Benchmark for Ce2Ni5C3 (P4/mbm)

### Lattice constant a
| source | value | notes |
|---|---|---|
| measured | 8.307 Å | tetragonal |
| DFT (PBEsol) | 8.195 Å | calculated |

### Lattice constant c
| source | value | notes |
|---|---|---|
| measured | 3.979 Å | tetragonal |
| DFT (PBEsol) | 3.843 Å | calculated |